Calculated properties

r²SCAN+U predicts that rhombohedral BiMgCo3O8 (space group No. 166) has a mean electron effective mass of 1.10 m_e. r²SCAN+U gives cubic Li4CrF7 (space group No. 216) a mean electron effective mass of 2.40 m_e. r²SCAN+rVV10 predicts that rhombohedral CsRbIn2I8 (space group No. 148) has a mean electron effective mass of 0.67 m_e. r²SCAN+rVV10 gives hexagonal In4Se3S (space group No. 186) a mean electron effective mass of 0.14 m_e. r²SCAN+rVV10 predicts that orthorhombic RbAgCu2Cl4 (space group No. 23) has a mean electron effective mass of 0.57 m_e. DFT-r2SCAN gives CsRb3Hg2Pb2 (space group Pm) a mean electron effective mass of 0.60 m_e. DFT-r2SCAN predicts that monoclinic AgBS4O14 (space group No. 14) has a mean electron effective mass of 0.70 m_e. DFT-r2SCAN gives trigonal ZnSbAsO6 (space group No. 163) a mean electron effective mass of 0.27 m_e. DFT-r2SCAN predicts that RhNpRuO6 (space group P-31c) has a mean electron effective mass of 5.60 m_e. r²SCAN+rVV10 predicts that orthorhombic Li2Tl3Br5 (space group No. 71) has a mean electron effective mass of 0.43 m_e. DFT-r2SCAN predicts that cubic Sr6PbO8 (space group No. 225) has a mean electron effective mass of 0.43 m_e. DFT-r2SCAN gives Rb2NpO4 (space group I4/mmm) a mean electron effective mass of 2.20 m_e. r²SCAN+rVV10 gives triclinic C29H29NO8S2 (space group No. 1) a mean electron effective mass of 37.00 m_e. r²SCAN+rVV10 predicts that monoclinic lithium tetrachloroiodate (space group No. 14) has a mean electron effective mass of 0.83 m_e. r²SCAN+U predicts that tetragonal CuCoMnO4 (space group No. 91) has a mean electron effective mass of 1.10 m_e. DFT-r2SCAN predicts that Rb3Ca2PbF9 (space group P-3m1) has a mean electron effective mass of 1.60 m_e. r²SCAN+rVV10 gives monoclinic Cs2Cu2MgBr6 (space group No. 12) a mean electron effective mass of 0.29 m_e. r²SCAN+rVV10 gives triclinic C6H8Na2O11S2 (space group No. 2) a mean electron effective mass of 6.10 m_e. DFT-r2SCAN predicts that monoclinic KUSiO5(OH) (space group No. 4) has a mean electron effective mass of 37.00 m_e. r²SCAN+rVV10 gives monoclinic CsPb3Br7 (space group No. 12) a mean electron effective mass of 0.42 m_e. r²SCAN+rVV10 predicts that monoclinic PtBrCl3 (space group No. 9) has a mean electron effective mass of 3.50 m_e. r²SCAN+U gives trigonal KW3Cl9 (space group No. 162) a mean electron effective mass of 14.00 m_e. r²SCAN+rVV10 gives monoclinic Rb3Ce2NdSe6 (space group No. 12) a mean electron effective mass of 5.10 m_e. DFT-r2SCAN predicts that cubic NiAlCr4S8 (space group No. 216) has a mean electron effective mass of 2.10 m_e. DFT-r2SCAN predicts that Ag2Bi2S3Cl2 (space group P-1) has a mean electron effective mass of 0.87 m_e. r²SCAN+rVV10 predicts that rhombohedral LaMg3As3 (space group No. 148) has a mean electron effective mass of 0.58 m_e. r²SCAN+rVV10 gives monoclinic C9H13N5O5 (space group No. 4) a mean electron effective mass of 29.00 m_e. r²SCAN+rVV10 gives trigonal HoErCBr2 (space group No. 156) a mean electron effective mass of 0.48 m_e. r²SCAN+rVV10 gives Cs2CdSnBr6 (space group Fm-3m) a mean electron effective mass of 0.26 m_e. r²SCAN+rVV10 gives orthorhombic niobium(V) fluoride (space group No. 26) a mean electron effective mass of 5.80 m_e. DFT-r2SCAN gives orthorhombic AgCrSnSe4 (space group No. 74) a mean electron effective mass of 0.20 m_e. r²SCAN+U gives Cs3UF6 (space group C2/m) a mean electron effective mass of 0.50 m_e.